Y2Ag2SiGe in P-6m2, 1 + 1 superlattice / DFT (r2SCAN) / ΔHf: -0.63 eV/atom